Calculated properties

At the PBE0-D3(BJ)/SMD//B3LYP-D4 level, the aqueous cleavage of the Si-N bond of Si(NH2)3-N(SiH3)2 (a cluster model of silicon nitride) by water (helped by NH4⁺) (3 further explicit waters, etchant at 1 mol/L, associative path) (remark: this method missed its lab check; the change with temperature is unreliable; probably overstates the barrier, as another protonated group would leave first; another path, with a much lower barrier, may be taken instead; ωB97M-V's Si-N barriers are far below those from measured etch rates) shows a log10 of the Eyring rate per bond in s⁻¹ (80 °C, 1 mol/L of etchant) of 1.4. According to DD-r2SCAN, H at an interstitial site in monoclinic hafnia (net spin 1 μB at charge 0 and 0 μB at charge -1) (remark: one charge is never the lowest (negative U); such barriers missed their lab check, and real ones can be far lower) has a classical capture barrier from the configuration-coordinate curves (electron capture at charge 0) of 0.35 eV and a Marcus capture barrier (electron capture at charge 0) of 0.28 eV. At the ωB97M-V without VV10//ωB97X-D3(BJ) level, gaseous Rh(SiH3) (name: (silyl)rhodium) shows a dipole moment of 3.45 D. At the r2SCAN+rVV10//rev-vdW-DF2 level, CH$_{3}$/Mo(110) (remark: the same calculation in rev-vdW-DF2 missed its lab check on binding energies) shows a harmonic free energy of adsorption at 10 Pa (200 °C) of -1.42 eV, a harmonic free energy of adsorption at 10 Pa (300 °C) of -1.17 eV and a harmonic free energy of adsorption at 10 Pa (400 °C) of -0.92 eV. At the PBEsol ΔSCF on r2SCAN+rVV10 geometries level, a surface Al atom (bonded to 5 O; 1.3 Å below the adsorbate-free surface's top heavy atom) beside intact adsorbed SnBr4 on hydroxylated α-Al2O3(0001), with 15.3 bridging OH per nm² (coverage 0.73 per nm²) (remark: its lab check passed, but had no case like this; its calibration, in a metal, may not carry over; a bond of the surface opens) shows a core-level Al 2p3/2 binding energy (from the vacuum level of the adsorbate-free surface, calibrated to one measured line) of 77.76 eV. At the HSE06 ΔSCF level, a Si atom (bonded to 3 O at 1.64 Å and 1 Ge at 2.46 Å; 1.4 Å into the amorphous SiO2 from the interface) in a stack of SiO2 on Si0.5Ge0.5(001) strained to Si (remark: atoms' shifts narrowly missed their lab check; one small model of the interface; the alloy is an ordered stand-in; the frozen core made Si's shifts 12% too large in test molecules; includes this model's interface dipole) shows a core-level Si 2p binding-energy shift (relative to the mean line inside the Si0.5Ge0.5) of 3.09 eV. At the PBEsol + Boltzmann transport level, Ta3AlC2 (P63/mmc) (remark: the same calculation in r2SCAN missed its lab check) shows a phonon-limited resistivity at 373 K (along a) of 29.0 μΩ cm, a phonon-limited resistivity at 373 K (along c) of 43.0 μΩ cm and a phonon-limited resistivity at 373 K (averaged over directions) of 32.6 μΩ cm. According to r2SCAN+rVV10, a single In atom adsorbed on a free-standing 1H-MoS$_{2}$ monolayer containing one substitutional Nb at one Mo site (at the transition state for passing through) has a shortest In-Nb distance of 3.22 Å and a deformation energy of the sheet of 7.45 eV. According to RPBE, OH on the bare tantalum (110) surface (coverage 0.81 per nm², intact) (remark: at best metastable, as a reacted form is lower in r2SCAN+rVV10) has a shortest bond from adsorbate O to surface Ta of 2.24 Å. At the transition-state theory on HSE06-D3(BJ)//r2SCAN+rVV10 level, Co(CO)3(NO) adsorbed on amorphous Si$_{3}$N$_{4}$ with 4.3×10¹⁴ cm⁻² NH$_{2}$ and 4.3×10¹⁴ cm⁻² NH (1.16 nm² cell, gas at 10 Pa) (remark: not checked against measurements; its electronic state is in doubt; one patch of a glass that a learned potential made; the reference surface relaxed to a lower form; the slab has a lower form) shows a log10 of the equilibrium fractional coverage by the intact molecule, ignoring reactions (250 °C) of -7.9. At the RPBE level, La$_{2}$O$_{3}$ (lanthana) (P$\bar{3}$m1) (A-type structure, in tension along [10-10], other stresses relaxed) shows a true tensile stress (at 1% tensile strain) of 0.44 GPa, a true tensile stress (at 2.5% tensile strain) of 1.05 GPa, a true tensile stress (at 5% tensile strain) of 2.04 GPa, a true tensile stress (at 7.5% tensile strain) of 3.05 GPa, a true tensile stress (at 10% tensile strain) of 4.05 GPa and a true tensile stress (at 12.5% tensile strain) of 5.11 GPa. At the PBE0-D3(BJ)//ωB97X-D3(BJ) level, the gas-phase dissociative electron attachment e⁻ + FeO → Fe + O⁻ (remark: not checked against measurements) shows a thermochemical threshold energy at 0 K of 2.77 eV. At the r2SCAN+rVV10//rev-vdW-DF2 level, the reaction Zn(Me-amd)* → Zn* + Me-amd* on Ru(0001) (Me-amd: N,N'-dimethylacetamidinate) (remark: the same calculation in rev-vdW-DF2 missed its lab check) shows an activation barrier from the adsorbed reactant of 0.05 eV. At the r2SCAN+rVV10 level, a free-standing ZrO$_{2}$ slab (parent phase: polar orthorhombic Pca21, orientation: (101), cation layers: 6) (polar axis c, bare) (remark: this method missed its lab check; it may have no barrier to the lower form; only metastable) shows a change from the bulk in the spacing between cation layers 1 and 2 (counted from the polarization's positive face) of -24.5 %, a change from the bulk in the spacing between cation layers 2 and 3 (counted from the polarization's positive face) of 11.8 %, a change from the bulk in the spacing between cation layers 3 and 4 (counted from the polarization's positive face) of -3.8 %, a change from the bulk in the spacing between cation layers 4 and 5 (counted from the polarization's positive face) of 6.5 % and a change from the bulk in the spacing between cation layers 5 and 6 (counted from the polarization's positive face) of -11.8 %. According to r2SCAN on r2SCAN+rVV10 geometries, an O atom (bonded to V; accepting an H bond from O) of intact adsorbed VOCl3 on (101) surface of α-cristobalite SiO$_{2}$ with a single-silanol density of 4.9 nm⁻² (coverage 0.61 per nm²) has a Bader charge of O (ground state) of -0.68 e, a Bader charge of O (with the core hole, counting its charge) of -0.46 e and an adsorbate's gain of Bader electrons with the core hole (which overstates the charge transfer) of 0.13. At the detailed balance with unit sticking on r2SCAN+rVV10//rev-vdW-DF2 level, NO adsorbed on Si-terminated NbSi2(10-12) (remark: the same calculation in rev-vdW-DF2 missed its lab check on binding energies; the surface itself rearranges; some starts fell apart, so it may be short-lived) shows a log10 of the desorption rate constant in s⁻¹ (200 °C) of -12.4, a log10 of the desorption rate constant in s⁻¹ (300 °C) of -7.2 and a log10 of the desorption rate constant in s⁻¹ (400 °C) of -3.7.